Relaxed structures from a DFT study of SF6 adsorbed on bare Cu(100)

They can include metastable forms and reference structures, such as a clean host or a free molecule. Learned potentials proposed many of the starting structures, and made any amorphous part.

A slab (Cu64F6S), relaxed in r2SCAN+rVV10 with the first 32 atoms held:
71
Lattice="10.07 0 0 0 10.07 0 0 0 26" pbc="T T F"
Cu 1.259 1.259 5
Cu 3.776 1.259 5
Cu 6.294 1.259 5
Cu 8.811 1.259 5
Cu 1.259 3.776 5
Cu 3.776 3.776 5
Cu 6.294 3.776 5
Cu 8.811 3.776 5
Cu 1.259 6.294 5
Cu 3.776 6.294 5
Cu 6.294 6.294 5
Cu 8.811 6.294 5
Cu 1.259 8.811 5
Cu 3.776 8.811 5
Cu 6.294 8.811 5
Cu 8.811 8.811 5
Cu 0 0 6.78
Cu 2.518 0 6.78
Cu 5.035 0 6.78
Cu 7.553 0 6.78
Cu 0 2.518 6.78
Cu 2.518 2.518 6.78
Cu 5.035 2.518 6.78
Cu 7.553 2.518 6.78
Cu 0 5.035 6.78
Cu 2.518 5.035 6.78
Cu 5.035 5.035 6.78
Cu 7.553 5.035 6.78
Cu 0 7.553 6.78
Cu 2.518 7.553 6.78
Cu 5.035 7.553 6.78
Cu 7.553 7.553 6.78
Cu 1.258 1.258 8.576
Cu 3.777 1.258 8.576
Cu 6.295 1.258 8.576
Cu 8.812 1.259 8.577
Cu 1.258 3.776 8.576
Cu 3.776 3.776 8.578
Cu 6.295 3.776 8.576
Cu 8.812 3.776 8.577
Cu 1.258 6.295 8.576
Cu 3.776 6.295 8.577
Cu 6.295 6.295 8.576
Cu 8.812 6.295 8.576
Cu 1.259 8.812 8.576
Cu 3.777 8.812 8.577
Cu 6.294 8.812 8.577
Cu 8.812 8.812 8.578
Cu 0.001 0 10.315
Cu 2.518 0 10.315
Cu 5.035 0 10.315
Cu 7.552 0 10.315
Cu 0 2.518 10.314
Cu 2.516 2.514 10.309
Cu 5.038 2.514 10.309
Cu 7.553 2.518 10.315
Cu 2.514 5.037 10.309
Cu 5.039 5.037 10.309
Cu 7.554 5.035 10.314
Cu 10.069 5.035 10.314
Cu 0.001 7.552 10.315
Cu 2.518 7.554 10.314
Cu 5.035 7.554 10.314
Cu 7.552 7.552 10.315
F 3.684 2.877 13.343
F 2.621 4.838 13.291
F 4.852 4.778 13.327
S 3.705 4.18 14.236
F 2.56 3.583 15.133
F 3.726 5.482 15.117
F 4.787 3.523 15.169

A slab (Cu64F6S), relaxed in r2SCAN+rVV10 with the first 32 atoms held:
71
Lattice="10.07 0 0 0 10.07 0 0 0 26" pbc="T T F"
Cu 1.259 1.259 5
Cu 3.776 1.259 5
Cu 6.294 1.259 5
Cu 8.811 1.259 5
Cu 1.259 3.776 5
Cu 3.776 3.776 5
Cu 6.294 3.776 5
Cu 8.811 3.776 5
Cu 1.259 6.294 5
Cu 3.776 6.294 5
Cu 6.294 6.294 5
Cu 8.811 6.294 5
Cu 1.259 8.811 5
Cu 3.776 8.811 5
Cu 6.294 8.811 5
Cu 8.811 8.811 5
Cu 0 0 6.78
Cu 2.518 0 6.78
Cu 5.035 0 6.78
Cu 7.553 0 6.78
Cu 0 2.518 6.78
Cu 2.518 2.518 6.78
Cu 5.035 2.518 6.78
Cu 7.553 2.518 6.78
Cu 0 5.035 6.78
Cu 2.518 5.035 6.78
Cu 5.035 5.035 6.78
Cu 7.553 5.035 6.78
Cu 0 7.553 6.78
Cu 2.518 7.553 6.78
Cu 5.035 7.553 6.78
Cu 7.553 7.553 6.78
Cu 1.259 1.259 8.576
Cu 3.776 1.259 8.576
Cu 6.294 1.259 8.576
Cu 8.812 1.259 8.577
Cu 1.258 3.776 8.576
Cu 3.776 3.776 8.577
Cu 6.295 3.775 8.576
Cu 8.812 3.776 8.577
Cu 1.258 6.294 8.576
Cu 3.777 6.294 8.578
Cu 6.295 6.294 8.576
Cu 8.812 6.294 8.576
Cu 1.258 8.813 8.576
Cu 3.776 8.813 8.576
Cu 6.295 8.812 8.576
Cu 8.811 8.812 8.577
Cu 0.001 0 10.315
Cu 2.518 0.001 10.314
Cu 5.035 0.001 10.314
Cu 7.552 0 10.315
Cu 0.001 2.518 10.315
Cu 2.518 2.517 10.314
Cu 5.035 2.516 10.313
Cu 7.552 2.518 10.314
Cu 0 5.035 10.314
Cu 2.515 5.034 10.31
Cu 5.039 5.032 10.308
Cu 7.555 5.035 10.314
Cu 0 7.553 10.314
Cu 2.515 7.556 10.309
Cu 5.037 7.555 10.31
Cu 7.553 7.552 10.314
F 4.947 5.109 13.294
F 2.772 5.607 13.333
F 4.291 7.24 13.363
S 4.013 5.96 14.245
F 3.736 4.68 15.116
F 5.253 6.311 15.146
F 3.081 6.809 15.185

A slab (Cu64F6S), relaxed in r2SCAN+rVV10 with the first 32 atoms held:
71
Lattice="10.07 0 0 0 10.07 0 0 0 26" pbc="T T F"
Cu 1.259 1.259 5
Cu 3.776 1.259 5
Cu 6.294 1.259 5
Cu 8.811 1.259 5
Cu 1.259 3.776 5
Cu 3.776 3.776 5
Cu 6.294 3.776 5
Cu 8.811 3.776 5
Cu 1.259 6.294 5
Cu 3.776 6.294 5
Cu 6.294 6.294 5
Cu 8.811 6.294 5
Cu 1.259 8.811 5
Cu 3.776 8.811 5
Cu 6.294 8.811 5
Cu 8.811 8.811 5
Cu 0 0 6.78
Cu 2.518 0 6.78
Cu 5.035 0 6.78
Cu 7.553 0 6.78
Cu 0 2.518 6.78
Cu 2.518 2.518 6.78
Cu 5.035 2.518 6.78
Cu 7.553 2.518 6.78
Cu 0 5.035 6.78
Cu 2.518 5.035 6.78
Cu 5.035 5.035 6.78
Cu 7.553 5.035 6.78
Cu 0 7.553 6.78
Cu 2.518 7.553 6.78
Cu 5.035 7.553 6.78
Cu 7.553 7.553 6.78
Cu 1.259 1.259 8.577
Cu 3.776 1.259 8.576
Cu 6.294 1.259 8.576
Cu 8.812 1.259 8.576
Cu 1.259 3.776 8.576
Cu 3.775 3.775 8.576
Cu 6.294 3.776 8.577
Cu 8.812 3.776 8.576
Cu 1.259 6.294 8.576
Cu 3.776 6.294 8.577
Cu 6.294 6.294 8.578
Cu 8.813 6.294 8.576
Cu 1.259 8.812 8.577
Cu 3.776 8.812 8.576
Cu 6.294 8.813 8.576
Cu 8.813 8.813 8.576
Cu 0 0 10.315
Cu 2.518 0 10.315
Cu 5.035 0 10.314
Cu 7.553 0.001 10.314
Cu 0 2.518 10.315
Cu 2.518 2.518 10.314
Cu 5.035 2.516 10.313
Cu 7.553 2.517 10.314
Cu 0.002 5.035 10.314
Cu 2.516 5.035 10.314
Cu 5.032 5.033 10.309
Cu 7.556 5.034 10.309
Cu 0.001 7.552 10.314
Cu 2.518 7.552 10.314
Cu 5.034 7.555 10.31
Cu 7.555 7.556 10.309
F 5.211 5.105 13.311
F 7.417 5.437 13.325
F 6.027 7.181 13.358
S 6.215 5.889 14.247
F 6.404 4.598 15.124
F 5.015 6.34 15.157
F 7.219 6.67 15.171

A slab (Cu64F6S), relaxed in r2SCAN+rVV10 with the first 32 atoms held:
71
Lattice="10.07 0 0 0 10.07 0 0 0 26" pbc="T T F"
Cu 1.259 1.259 5
Cu 3.776 1.259 5
Cu 6.294 1.259 5
Cu 8.811 1.259 5
Cu 1.259 3.776 5
Cu 3.776 3.776 5
Cu 6.294 3.776 5
Cu 8.811 3.776 5
Cu 1.259 6.294 5
Cu 3.776 6.294 5
Cu 6.294 6.294 5
Cu 8.811 6.294 5
Cu 1.259 8.811 5
Cu 3.776 8.811 5
Cu 6.294 8.811 5
Cu 8.811 8.811 5
Cu 0 0 6.78
Cu 2.518 0 6.78
Cu 5.035 0 6.78
Cu 7.553 0 6.78
Cu 0 2.518 6.78
Cu 2.518 2.518 6.78
Cu 5.035 2.518 6.78
Cu 7.553 2.518 6.78
Cu 0 5.035 6.78
Cu 2.518 5.035 6.78
Cu 5.035 5.035 6.78
Cu 7.553 5.035 6.78
Cu 0 7.553 6.78
Cu 2.518 7.553 6.78
Cu 5.035 7.553 6.78
Cu 7.553 7.553 6.78
Cu 1.258 1.259 8.576
Cu 3.776 1.26 8.576
Cu 6.295 1.26 8.576
Cu 8.812 1.259 8.577
Cu 1.258 3.776 8.576
Cu 3.776 3.776 8.576
Cu 6.295 3.776 8.576
Cu 8.811 3.776 8.577
Cu 1.258 6.293 8.576
Cu 3.776 6.294 8.577
Cu 6.295 6.293 8.576
Cu 8.812 6.294 8.576
Cu 1.258 8.812 8.576
Cu 3.776 8.813 8.576
Cu 6.296 8.813 8.575
Cu 8.812 8.812 8.577
Cu 0.001 0 10.315
Cu 2.517 0.001 10.313
Cu 5.036 0.004 10.311
Cu 7.552 0 10.314
Cu 0 2.518 10.315
Cu 2.518 2.517 10.315
Cu 5.035 2.519 10.315
Cu 7.553 2.518 10.315
Cu 0 5.035 10.314
Cu 2.516 5.032 10.311
Cu 5.035 5.034 10.312
Cu 7.552 5.035 10.314
Cu 0 7.553 10.314
Cu 2.515 7.553 10.309
Cu 5.039 7.555 10.304
Cu 7.554 7.553 10.313
F 4.511 8.375 13.34
F 4.868 6.176 13.406
F 2.783 6.965 13.366
S 4.047 7.198 14.285
F 3.583 6.022 15.22
F 5.308 7.43 15.194
F 3.226 8.22 15.154

A slab (Cu64F6S), relaxed in r2SCAN+rVV10 with the first 32 atoms held:
71
Lattice="10.07 0 0 0 10.07 0 0 0 26" pbc="T T F"
Cu 1.259 1.259 5
Cu 3.776 1.259 5
Cu 6.294 1.259 5
Cu 8.811 1.259 5
Cu 1.259 3.776 5
Cu 3.776 3.776 5
Cu 6.294 3.776 5
Cu 8.811 3.776 5
Cu 1.259 6.294 5
Cu 3.776 6.294 5
Cu 6.294 6.294 5
Cu 8.811 6.294 5
Cu 1.259 8.811 5
Cu 3.776 8.811 5
Cu 6.294 8.811 5
Cu 8.811 8.811 5
Cu 0 0 6.78
Cu 2.518 0 6.78
Cu 5.035 0 6.78
Cu 7.553 0 6.78
Cu 0 2.518 6.78
Cu 2.518 2.518 6.78
Cu 5.035 2.518 6.78
Cu 7.553 2.518 6.78
Cu 0 5.035 6.78
Cu 2.518 5.035 6.78
Cu 5.035 5.035 6.78
Cu 7.553 5.035 6.78
Cu 0 7.553 6.78
Cu 2.518 7.553 6.78
Cu 5.035 7.553 6.78
Cu 7.553 7.553 6.78
Cu 1.259 3.764 8.544
Cu 1.259 1.252 8.563
Cu 3.793 1.274 8.589
Cu 6.294 1.277 8.585
Cu 8.796 1.273 8.589
Cu 3.797 3.768 8.581
Cu 6.294 3.784 8.604
Cu 8.792 3.768 8.581
Cu 1.259 6.298 8.554
Cu 3.78 6.303 8.564
Cu 6.294 6.295 8.595
Cu 8.808 6.303 8.564
Cu 1.259 8.828 8.56
Cu 3.784 8.801 8.579
Cu 6.294 8.78 8.602
Cu 8.805 8.802 8.578
Cu -0.001 0.005 10.308
Cu 2.519 0.005 10.308
Cu 0.019 2.518 10.298
Cu 2.499 2.518 10.298
Cu 0.04 5.022 10.273
Cu 2.479 5.022 10.273
Cu 4.973 5.017 10.306
Cu 7.615 5.017 10.305
Cu 0.031 7.564 10.285
Cu 2.487 7.564 10.286
Cu 5.033 10.057 10.295
Cu 7.556 10.057 10.294
Cu 4.982 2.49 10.412
Cu 7.606 2.49 10.411
Cu 5.009 7.599 10.388
Cu 7.579 7.598 10.387
F 6.295 2.844 11.893
F 4.813 6.219 11.963
F 7.78 6.218 11.962
S 6.298 5.136 13.145
F 5.146 4.48 13.99
F 7.452 4.481 13.986
F 6.299 6.442 13.983

A slab (Cu64F6S), relaxed in rev-vdW-DF2 with the first 32 atoms held:
71
Lattice="10.204 0 0 0 10.204 0 0 0 26.3458" pbc="T T F"
Cu 1.276 1.276 5.066
Cu 3.826 1.276 5.066
Cu 6.378 1.276 5.066
Cu 8.928 1.276 5.066
Cu 1.276 3.826 5.066
Cu 3.826 3.826 5.066
Cu 6.378 3.826 5.066
Cu 8.928 3.826 5.066
Cu 1.276 6.378 5.066
Cu 3.826 6.378 5.066
Cu 6.378 6.378 5.066
Cu 8.928 6.378 5.066
Cu 1.276 8.928 5.066
Cu 3.826 8.928 5.066
Cu 6.378 8.928 5.066
Cu 8.928 8.928 5.066
Cu 0 0 6.87
Cu 2.551 0 6.87
Cu 5.102 0 6.87
Cu 7.653 0 6.87
Cu 0 2.551 6.87
Cu 2.551 2.551 6.87
Cu 5.102 2.551 6.87
Cu 7.653 2.551 6.87
Cu 0 5.102 6.87
Cu 2.551 5.102 6.87
Cu 5.102 5.102 6.87
Cu 7.653 5.102 6.87
Cu 0 7.653 6.87
Cu 2.551 7.653 6.87
Cu 5.102 7.653 6.87
Cu 7.653 7.653 6.87
Cu 1.275 1.275 8.685
Cu 3.827 1.275 8.685
Cu 6.378 1.275 8.686
Cu 8.929 1.276 8.686
Cu 1.275 3.826 8.685
Cu 3.827 3.826 8.685
Cu 6.379 3.826 8.685
Cu 8.929 3.827 8.686
Cu 1.274 6.379 8.685
Cu 3.827 6.379 8.685
Cu 6.379 6.379 8.685
Cu 8.929 6.378 8.686
Cu 1.276 8.929 8.686
Cu 3.827 8.929 8.686
Cu 6.378 8.929 8.686
Cu 8.929 8.929 8.687
Cu 0 0 10.447
Cu 2.551 0 10.448
Cu 5.102 0.001 10.448
Cu 7.653 0.001 10.447
Cu 2.55 2.549 10.443
Cu 0.001 2.551 10.448
Cu 5.104 2.551 10.444
Cu 7.653 2.551 10.448
Cu -0.001 5.102 10.447
Cu 2.549 5.104 10.439
Cu 5.105 5.104 10.44
Cu 7.654 5.102 10.448
Cu 0.001 7.653 10.447
Cu 2.551 7.654 10.447
Cu 5.102 7.654 10.447
Cu 7.653 7.653 10.448
F 3.977 3.185 13.627
F 2.621 4.992 13.563
F 4.86 5.263 13.691
S 3.768 4.473 14.553
F 2.676 3.684 15.405
F 4.914 3.956 15.532
F 3.56 5.761 15.47

A slab (Cu64F6S), relaxed in vdW-DF2 with the first 32 atoms held:
71
Lattice="10.6168 0 0 0 10.6168 0 0 0 27.4118" pbc="T T F"
Cu 1.327 1.327 5.271
Cu 3.981 1.327 5.271
Cu 6.636 1.327 5.271
Cu 9.289 1.327 5.271
Cu 1.327 3.981 5.271
Cu 3.981 3.981 5.271
Cu 6.636 3.981 5.271
Cu 9.289 3.981 5.271
Cu 1.327 6.636 5.271
Cu 3.981 6.636 5.271
Cu 6.636 6.636 5.271
Cu 9.289 6.636 5.271
Cu 1.327 9.289 5.271
Cu 3.981 9.289 5.271
Cu 6.636 9.289 5.271
Cu 9.289 9.289 5.271
Cu 0 0 7.148
Cu 2.655 0 7.148
Cu 5.308 0 7.148
Cu 7.963 0 7.148
Cu 0 2.655 7.148
Cu 2.655 2.655 7.148
Cu 5.308 2.655 7.148
Cu 7.963 2.655 7.148
Cu 0 5.308 7.148
Cu 2.655 5.308 7.148
Cu 5.308 5.308 7.148
Cu 7.963 5.308 7.148
Cu 0 7.963 7.148
Cu 2.655 7.963 7.148
Cu 5.308 7.963 7.148
Cu 7.963 7.963 7.148
Cu 1.341 1.348 9.043
Cu 6.622 1.348 9.043
Cu 9.29 1.312 9.01
Cu 3.982 1.358 9.04
Cu 9.29 3.981 9
Cu 1.34 6.62 9.031
Cu 6.623 6.62 9.031
Cu 9.29 6.647 9.017
Cu 1.308 9.288 9.011
Cu 3.982 9.286 9.004
Cu 6.655 9.288 9.011
Cu 9.29 9.297 9.029
Cu 1.374 3.981 9.071
Cu 3.982 3.999 9.119
Cu 6.589 3.981 9.071
Cu 3.982 6.591 9.069
Cu 8.001 2.652 10.834
Cu 10.578 2.652 10.834
Cu 8.013 5.307 10.831
Cu 10.567 5.307 10.831
Cu 2.649 8.009 10.822
Cu 5.314 8.009 10.822
Cu 7.968 7.969 10.84
Cu 10.612 7.969 10.84
Cu 2.64 10.569 10.816
Cu 5.322 10.569 10.816
Cu 7.966 0.002 10.854
Cu 10.614 0.002 10.854
Cu 2.577 5.372 10.945
Cu 5.386 5.372 10.945
Cu 2.533 2.586 10.958
Cu 5.43 2.586 10.959
F 3.981 2.562 12.408
F 2.416 5.482 12.919
F 5.545 5.482 12.919
S 3.98 4.541 14.128
F 2.794 3.861 15.039
F 5.165 3.861 15.04
F 3.98 5.908 14.968

A slab (Cu64F6S), relaxed in rev-vdW-DF2 with the first 32 atoms held:
71
Lattice="10.204 0 0 0 10.204 0 0 0 26.3458" pbc="T T F"
Cu 1.276 1.276 5.066
Cu 3.826 1.276 5.066
Cu 6.378 1.276 5.066
Cu 8.928 1.276 5.066
Cu 1.276 3.826 5.066
Cu 3.826 3.826 5.066
Cu 6.378 3.826 5.066
Cu 8.928 3.826 5.066
Cu 1.276 6.378 5.066
Cu 3.826 6.378 5.066
Cu 6.378 6.378 5.066
Cu 8.928 6.378 5.066
Cu 1.276 8.928 5.066
Cu 3.826 8.928 5.066
Cu 6.378 8.928 5.066
Cu 8.928 8.928 5.066
Cu 0 0 6.87
Cu 2.551 0 6.87
Cu 5.102 0 6.87
Cu 7.653 0 6.87
Cu 0 2.551 6.87
Cu 2.551 2.551 6.87
Cu 5.102 2.551 6.87
Cu 7.653 2.551 6.87
Cu 0 5.102 6.87
Cu 2.551 5.102 6.87
Cu 5.102 5.102 6.87
Cu 7.653 5.102 6.87
Cu 0 7.653 6.87
Cu 2.551 7.653 6.87
Cu 5.102 7.653 6.87
Cu 7.653 7.653 6.87
Cu 1.276 1.268 8.673
Cu 3.843 1.29 8.7
Cu 6.378 1.292 8.697
Cu 8.912 1.29 8.7
Cu 1.276 3.815 8.654
Cu 3.846 3.817 8.69
Cu 6.378 3.832 8.71
Cu 8.909 3.817 8.69
Cu 1.276 6.383 8.663
Cu 3.83 6.386 8.674
Cu 6.378 6.377 8.704
Cu 8.925 6.386 8.674
Cu 1.276 8.945 8.671
Cu 3.832 8.919 8.688
Cu 6.378 8.898 8.71
Cu 8.923 8.919 8.688
Cu 0 0.004 10.444
Cu 2.552 0.004 10.444
Cu 0.02 2.551 10.433
Cu 2.531 2.551 10.433
Cu 0.039 5.091 10.406
Cu 2.513 5.091 10.405
Cu 5.041 5.08 10.431
Cu 7.714 5.08 10.431
Cu 0.028 7.664 10.42
Cu 2.523 7.664 10.42
Cu 5.1 10.188 10.431
Cu 7.656 10.188 10.431
Cu 5.045 2.52 10.543
Cu 7.71 2.52 10.543
Cu 5.078 7.695 10.512
Cu 7.678 7.695 10.512
F 6.378 2.922 12.024
F 7.847 6.25 12.136
F 4.908 6.25 12.136
S 6.378 5.274 13.391
F 6.378 6.646 14.168
F 5.209 4.657 14.296
F 7.547 4.657 14.296

A slab (Cu64F6S), relaxed in vdW-DF2 with the first 32 atoms held:
71
Lattice="10.6168 0 0 0 10.6168 0 0 0 27.4118" pbc="T T F"
Cu 1.327 1.327 5.271
Cu 3.981 1.327 5.271
Cu 6.636 1.327 5.271
Cu 9.289 1.327 5.271
Cu 1.327 3.981 5.271
Cu 3.981 3.981 5.271
Cu 6.636 3.981 5.271
Cu 9.289 3.981 5.271
Cu 1.327 6.636 5.271
Cu 3.981 6.636 5.271
Cu 6.636 6.636 5.271
Cu 9.289 6.636 5.271
Cu 1.327 9.289 5.271
Cu 3.981 9.289 5.271
Cu 6.636 9.289 5.271
Cu 9.289 9.289 5.271
Cu 0 0 7.148
Cu 2.655 0 7.148
Cu 5.308 0 7.148
Cu 7.963 0 7.148
Cu 0 2.655 7.148
Cu 2.655 2.655 7.148
Cu 5.308 2.655 7.148
Cu 7.963 2.655 7.148
Cu 0 5.308 7.148
Cu 2.655 5.308 7.148
Cu 5.308 5.308 7.148
Cu 7.963 5.308 7.148
Cu 0 7.963 7.148
Cu 2.655 7.963 7.148
Cu 5.308 7.963 7.148
Cu 7.963 7.963 7.148
Cu 1.327 1.316 9.019
Cu 1.327 3.963 8.991
Cu 4.004 3.963 9.033
Cu 9.267 3.963 9.033
Cu 1.327 6.647 9.004
Cu 3.986 6.651 9.02
Cu 9.286 6.651 9.02
Cu 1.327 9.311 9.017
Cu 3.99 9.28 9.04
Cu 9.281 9.28 9.039
Cu 4.003 1.343 9.056
Cu 9.269 1.343 9.056
Cu 6.636 1.353 9.055
Cu 6.636 3.991 9.062
Cu 6.636 6.635 9.066
Cu 6.636 9.25 9.069
Cu 0.029 2.651 10.847
Cu 2.626 2.651 10.847
Cu 0.054 5.294 10.803
Cu 2.601 5.293 10.803
Cu 5.208 5.266 10.815
Cu 8.064 5.266 10.814
Cu 0.035 7.979 10.828
Cu 2.62 7.979 10.828
Cu 5.304 10.602 10.847
Cu 7.967 10.602 10.847
Cu 0.002 0.004 10.861
Cu 2.652 0.004 10.861
Cu 5.273 8.032 10.944
Cu 7.999 8.032 10.942
Cu 5.212 2.607 10.982
Cu 8.06 2.607 10.982
F 6.636 3.108 12.433
F 5.148 6.456 12.552
F 8.122 6.453 12.555
S 6.637 5.449 13.874
F 6.637 6.835 14.682
F 5.445 4.806 14.786
F 7.831 4.806 14.782
